Simulation summary

crystal & space group & method & result \\
\hline
Li2ScGaBr6 & R3 & r2SCAN+rVV10 & Sc 3d orbital occupancy per atom 1.5; Ga 4s orbital occupancy per atom 1.9; occupied Ga 4s band centre relative to the VBM -2.88 eV; Ga 4p orbital occupancy per atom 1.0; Br 4p orbital occupancy per atom 5.5; occupied Br 4p band centre relative to the VBM -2.49 eV \\
Rb3BiSb2O6 & P-3m1 & r2SCAN shifted to the HSE06 gap + spin-orbit coupling & ordinary-ray index of refraction at a wavelength of 589 nm 2.38; nc(589 nm) 2.16 \\
NdCr2B6 & Immm & r2SCAN & DOS at EF 0.33 per eV per atom \\
La3CrSe6 & Pnnm & r2SCAN+rVV10 & density of states effective mass for electrons 0.33 m₀; effective density of states at the conduction band edge at 300 K 4.8e+18 cm⁻³; energy offset of the next same-spin conduction band 0.18 eV; separation between Ec↑ and Ec↓ 0.21 eV; effective mass of holes 0.46 m₀; hole DOS effective mass 0.34 m₀ \\
Sc6Mg5Ag & Cmmm & r2SCAN & CIE 1976 lightness 80; CIELAB a* -2; CIELAB b* 3; chroma (C*ab) 3 \\
BaGa3Cr9O19 & P6_3mc & r2SCAN+U & Ba 5p orbital occupancy per atom 5.9; occupied Ba 5p band centre relative to the VBM -11.11 eV; Ga 4s orbital occupancy per atom 0.5; occupied Ga 4s band centre relative to the VBM -7.49 eV; Ga 4p orbital occupancy per atom 0.8; occupied Ga 4p band centre relative to the VBM -5.53 eV \\
TaRu4Ga3 & I4/mmm & r2SCAN & Ru quadrupolar coupling constant CQ (absolute value) 7.27 MHz; highest-frequency Ru NQR line 2.12 MHz \\
Fe2RhCu & Cmmm & r2SCAN & Cu quadrupolar coupling constant CQ (absolute value) 13.0 MHz; highest-frequency Cu NQR line 6.51 MHz \\
Sr4MgZn2 & R-3m & r2SCAN & avg. Bader vol. (Sr) 27.0 Å^3; avg. Bader vol. (Mg) 37.1 Å^3; avg. Bader vol. (Zn) 52.0 Å^3 \\
Sc4AsSe3 & I4/mmm & r2SCAN & Se 4p orbital occupancy per atom 4.8; band center ε_4p − EF of occupied Se states -5.20 eV \\
KAg2BiF8 & P-1 & HSE06 & calculated band gap 2.70 eV \\
V2Au3 & P4/nmm & r2SCAN & bulk resistivity times mean free path along the axis where the product is largest 416 ×10⁻¹⁶ Ω m² \\
Rb3LiPtO4 & C2/c & HSE06 & calculated band gap 1.53 eV \\
Co3Si & P6_3/mmc & r2SCAN & single-crystal elastic constant C11 370 GPa; single-crystal elastic constant C12 178 GPa; single-crystal elastic constant C13 122 GPa; single-crystal elastic constant C33 372 GPa; single-crystal elastic constant C44 48.4 GPa \\
Mg2IrSi2 & P4/mbm & r2SCAN & Ir 5d orbital occupancy per atom 8.3; band center ε_5d − EF of occupied Ir states -2.96 eV; Si 3p orbital occupancy per atom 3.5; band center ε_3p − EF of occupied Si states -3.62 eV \\
Na2MgMnCl6 & R3 & r2SCAN+U & CBM effective mass 15.00 m₀ \\